Computed values

Crystal, Symmetry, Case, Method, Remark, Result
Si-N bond-breaking step in wet etching of SiCN (modeled by the Si(CH3)2(NH2)-NHSiH3 cluster) by liquid water, -, "model with 3 extra explicit waters, reacting directly in pure water without forming an adduct", LC-ωPBE-D3(BJ)/SMD//B3LYP-D4, this method missed its lab check; the change with temperature is unreliable; a lower path may exist; ωB97M-V's Si-N barriers are far below those from measured etch rates, "log10 of the Eyring rate per bond in s⁻¹ (80 °C, in pure water) -5.8; log10 of the Eyring rate per bond in s⁻¹ (160 °C, in pure water) -3.9"
an isolated pair of neutral Cr and Xe atoms, -, "lowest electronic state found, head-on collision, by centre-of-mass energy", scalar-relativistic LDA, not checked against measurements, distance of closest approach (at 1000 eV) 0.617 Å; distance of closest approach (at 3000 eV) 0.4392 Å
rhodium monosilicide, "P213, No. 198", "freestanding 1.08-nm-thick (111)-oriented thin film, asymmetric slab of 16 atomic layers, Rh-terminated top surface cut 0.81 Å above the next Si layer, T = 300 K, transport along [10-1], projected onto atomic spheres", r2SCAN meta-GGA, -, "share of the ballistic conductance (layer 7 from the top, Rh) 16.6 %; share of the ballistic conductance (layer 8 from the top, Si) 0.5 %; share of the ballistic conductance (layer 9 from the top, Rh) 3.0 %; share of the ballistic conductance (layer 10 from the top, Si) 2.0 %; share of the ballistic conductance (layer 11 from the top, Rh) 13.4 %; share of the ballistic conductance (layer 12 from the top, Si) 0.7 %"
amorphous In-Ga-Zn oxide (In:Ga:Zn = 10:1:1), -, "Ga atom (neighbours O at 1.83, 1.85, 1.86 and 1.89 Å; nearest metal In at 3.21 Å), defect-free, quenched sample 3", LAK ΔSCF on r2SCAN geometries, not checked against measurements; a learned potential made the glass, core-level Ga 2p binding-energy shift (relative to its element's mean in the defect-free film) 0.07 eV
single Cu adatom on monolayer h-BN, -, -, transition-state theory on r2SCAN+rVV10, "this method missed its lab check on barriers; only a scale, as the barrier is under 3 kT", rate per path of hopping in the easiest direction (400 °C) 1.6e+11 s⁻¹
I⁻ production by DEA to gas-phase CFCl2I with CFCl2 as the neutral fragment, -, -, CCSD(T)//ωB97X-D3(BJ), not checked against measurements, thermochemical threshold energy at 0 K -1.08 eV
Heusler Ni2HfGa, -, -, RPBE + Boltzmann transport with electron-phonon scattering, the same calculation in r2SCAN missed its lab check on Hall coefficients for a constant mean free path, ordinary weak-field Hall coefficient at 295 K (negative if electron-like) -0.478 ×10⁻¹⁰ m³/C; phonon-limited Hall mobility at 295 K 0.79 cm²/(V s)
In2O3 (amorphous), -, "O atom (bonded to 3 In at 2.04 to 2.15 Å), melt-quench model no. 2, without defects", r2SCAN with semicore states, such values missed their lab check; a learned potential made the glass, quadrupole coupling C_Q of ¹⁷O 5.14 MHz
gaseous Ir(thd)(CO), -, "name: carbonyl(2,2,6,6-tetramethyl-3,5-heptanedionato)iridium", r2SCAN-D4//ωB97X-D3(BJ), not checked against measurements, vertical ionization energy 7.36 eV; adiabatic ionization energy 7.30 eV; vertical electron affinity 1.37 eV; adiabatic electron affinity 1.73 eV
additional N atom in a-Ta4N5, -, "1 cell, minimum-energy site, neighbor distances d(Ta) = 1.98, 1.99, 2.05, 2.07 Å, excl. ZPE", PBEsol on rescaled r2SCAN geometries, not checked against measurements; a learned potential made the glass, "solution energy at the most stable site (per atom, from N2 gas) -1.75 eV"
"slab model of the orthorhombic Pca21 ZrO2 (011) surface (free-standing, 16 cation layers)", -, "polar axis along c, clean surfaces, labeled by the as-cut polarization", r2SCAN+rVV10, "not checked against measurements; the film left that phase as it relaxed, and what it became depends on the search", effective coordination number in cation layer 7 (counted from the polarization's positive face) 6.2; effective coordination number in cation layer 8 (counted from the polarization's positive face) 6.2; effective coordination number in cation layer 9 (counted from the polarization's positive face) 6.2; effective coordination number in cation layer 10 (counted from the polarization's positive face) 6.2; effective coordination number in cation layer 11 (counted from the polarization's positive face) 6.3; effective coordination number in cation layer 12 (counted from the polarization's positive face) 6.2
polar orthorhombic ZrO2 (space group 29) with a cation-site Ce fraction of 6.25%, -, "film orientation (001), biaxial strain +3%, alloy model: one Zr30Ce2O64 SQS, domain state: single, tensor axes: 1 = long axis, 3 = P direction from the fluorite reference", r2SCAN+rVV10, -, clamped-ion piezoelectric constant e33 0.58 C/m²; internal-strain part of the piezoelectric constant e33 -3.24 C/m²; clamped-ion elastic constant C33 388 GPa